| compound | symmetry | system | functional | remark | result | experimental value |
|---|---|---|---|---|---|---|
| rhombohedral CuInSn2O6 | R3 | +2% uniaxial strain along [11-20] | vdW-DF-cx | - | volume 13 Å³/atom | - |
| rhombohedral Pb2CdSnSe4 | R3m | - | MS-B86bl | doubtful: it includes the strain energy of another functional's geometry | formation energy -0.4 eV/atom | - |
| BaIrPtO6 | P312 | +1% biaxial strain in the (0001) plane | MACE-MPA-0 (machine-learned potential) | - | energy relative to the unstrained cell 1.749 meV/atom; mean in-plane stress, positive in tension 1.757 GPa | - |
| 1T-tungsten(IV) sulfide | P-3m1 | - | vdW-DF2 | - | density of states within about 0.2 eV of the Fermi level 0.461 states/eV per atom; mean Fermi velocity 3.550 10⁵ m/s; shear modulus (Hill average) 28.00 GPa; Young's modulus (Hill average) 69.68 GPa; energy relative to the trigonal prismatic (2H) structure 252.7 meV/atom; Poisson's ratio (Hill average) 0.244 | WS2 (P63/mmc): Young's modulus 302.4 GPa (monolayer) |
| tetragonal Cu6SbVTe8 | P-4m2 | - | r²SCAN | - | density of states within about 0.4 eV of the Fermi level 0.431 states/eV per atom | - |
| hcp argon | - | at 4 GPa | rVV10 | - | calculated band gap 8.9 eV | Ar (solid) at ambient pressure: band gap 14.2 eV (ionization to conduction band bottom) |
| orthorhombic Ta5Ru | Cmmm | +3% shear strain between [010] and [100] | rVV10 | - | density of states within about 0.2 eV of the Fermi level 0.806 states/eV per atom; energy relative to the unstrained cell 3.597 meV/atom; shear stress 2.280 GPa | - |
| tetragonal AgAlGeSe4 | I-4 | - | HSEsol | - | calculated band gap 2.5 eV | AgAlGeSe4 (phase not stated): optical gap 2.02 eV (298 K) |
| Na4KI5 | R-3m | - | GW (G0W0 from r2SCAN) | - | calculated band gap 5.9 eV | - |
| orthorhombic Co2Pt | Cmcm | - | MS-PBEl | - | density of states within about 0.2 eV of the Fermi level 0.586 states/eV per atom; spin polarisation near the Fermi level -54.35 %; largest spin moment on one atom 1.928 μB | - |
| FrK2NbO4 | I-42m | +1.5% shear strain between [110] and [001] | B3PW91 | - | calculated band gap 5.5 eV | - |
| orthorhombic Hf4Co2NiIr | Pmm2 | - | PET-OMat-S (machine-learned potential) | - | bulk modulus 161 GPa | - |
| monoclinic MoWPt4 | C2/m | -0.8% biaxial strain in the (100) plane | PBEsol | - | calculated band gap 0.0 eV | - |
| orthorhombic Sr4Ag3Sn | Pmm2 | +2% biaxial strain in the (001) plane | TM | - | calculated band gap 0.0 eV | - |
| orthorhombic Fr4AuBr3 | Cmmm | - | SCAN0 | - | onset of strong absorption (10 per μm) 4.939 eV; reflectance at 589 nm 6.885 %; refractive index at 589 nm 1.712; extinction coefficient at 589 nm 0.000; refractive index at 193 nm 1.712; extinction coefficient at 193 nm 0.610 | - |
| monoclinic Al2TaNbO8 | Cm | -1% biaxial strain in the (100) plane | HSE06@PBE | - | calculated smallest direct gap 5.949 eV | - |